Calculated properties

Compound	Symmetry	Case	Functional	Remark	Result
HfTiNiSi3	Amm2, orthorhombic	-	SCAN	-	D(E) averaged from about 0.2 eV below to about 0.2 eV above E_F 0.663 states/eV per atom
Sc3ZnAl3Si2	P-62m	-	r2SCAN	-	D(E) averaged from about 0.2 eV below to about 0.2 eV above E_F 0.482 states/eV per atom
Y2AuGe	Amm2	-	LDA	-	D(E) averaged from about 0.2 eV below to about 0.2 eV above E_F 0.523 states/eV per atom; avg. Fermi velocity v_F 3.298 10⁵ m/s
Ni7Au	Fm-3m	-	r2SCAN	doubtful	D(E) averaged from about 0.2 eV below to about 0.2 eV above E_F 1.158 states/eV per atom
LaCr2Si2C	P4/mmm, tetragonal	+1% [001] uniaxial strain	rMS-RPBEl	-	D(E) averaged from about 0.2 eV below to about 0.2 eV above E_F 0.562 states/eV per atom; ΔE vs. the undeformed cell 1.214 meV atom⁻¹; uniaxial tensile stress (negative in compression) 2.611 GPa
MAX-phase niobium gallium carbide	-	under biaxial strain of +1.5% in the (0001) plane, other dimensions fixed	r2SCAN+D3(BJ)-ATM+SOC	-	D(E) averaged from about 0.2 eV below to about 0.2 eV above E_F 0.436 states/eV per atom; ΔE vs. the undeformed cell 8.457 meV atom⁻¹; mean biaxial stress (tension positive) 5.959 GPa
Hg2SnPbAs4	I-42m, tetragonal	-	PBEsol	-	D(E) averaged from about 0.2 eV below to about 0.2 eV above E_F 0.182 states/eV per atom; VRH shear modulus G 18.39 GPa; Young's modulus (Voigt–Reuss–Hill average) 49.43 GPa; c11 69.03 GPa; c12 44.19 GPa; c13 45.35 GPa
Ca2Rh3As	R-3m, rhombohedral	(0001) biaxial strain, ε = -1%	r2SCAN	-	D(E) averaged from about 0.2 eV below to about 0.2 eV above E_F 0.469 states/eV per atom; ΔE vs. the undeformed cell 2.442 meV atom⁻¹; mean biaxial stress (tension positive) -2.325 GPa
RhIr2	I4/mmm, tetragonal	lattice parameters set to RhCu2 values	HSE06	-	D(E) averaged from about 0.2 eV below to about 0.2 eV above E_F 0.664 states/eV per atom; avg. Fermi velocity v_F 8.509 10⁵ m/s
ScTiCu4In2	P4/mmm, tetragonal	-	HSE06	-	D(E) averaged from about 0.2 eV below to about 0.2 eV above E_F 0.241 states/eV per atom
VNi2Ga	Fm-3m	-	HSE12s	-	D(E) averaged from about 0.2 eV below to about 0.2 eV above E_F 0.440 states/eV per atom; avg. Fermi velocity v_F 4.713 10⁵ m/s
MgNb2Ni3	P4/mmm, tetragonal	(001) biaxial strain, ε = -0.8%	HSEsol	-	D(E) averaged from about 0.2 eV below to about 0.2 eV above E_F 0.416 states/eV per atom; ΔE vs. the undeformed cell 1.497 meV atom⁻¹; mean biaxial stress (tension positive) -2.470 GPa